First-principles data

Q: What does r²SCAN+rVV10 give for one N2 molecule in OSG (SiCOH) with one methyl group per three Si atoms (modeled as Si30C10O55H30) (deepest energy well in a single cell, centered 3.42 Å from the closest atom of the undisturbed matrix, with a closest contact of 3.15 Å between N and H) (remark: not checked against measurements; the glass is a bond-switching model)?
A: The incorporation energy E_inc (free-gas reference, negative means bound) is -0.25 eV and the E_sol(with ZPE) − E_sol(without ZPE) is 0.02 eV.

Task: estimate the r²SCAN on r²SCAN+rVV10 geometries result for one H2 molecule in BPSG with an atomic ratio B:P:Si = 3:2:14 (modeled as Si28B6P4O75) (deepest energy well in a single cell, centered 2.75 Å from the closest atom of the undisturbed matrix, with a closest contact of 2.51 Å between H and O) (remark: not checked against measurements; the glass is a bond-switching model).
Answer: incorporation energy E_inc (free-gas reference, negative means bound) -0.06 eV

Task: estimate the HSE06 on r²SCAN geometries result for interstitial Cu in amorphous Y2Si2O7 (q = +2, midgap Fermi level, mean over the most stable site in each supercell) (remark: not checked against measurements; a learned potential made the glass; the glass settled further in some cells).
Answer: incorporation energy relative to an isolated Cu atom -1.63 eV

Task: estimate the r²SCAN+rVV10 on r²SCAN geometries result for interstitial Ru in amorphous InGaZnO4 (q = +4, midgap Fermi level, mean over the most stable site in each supercell) (remark: not checked against measurements; a learned potential made the glass).
Answer: dissolution energy relative to bulk Ru -0.91 eV and incorporation energy relative to an isolated Ru atom -7.58 eV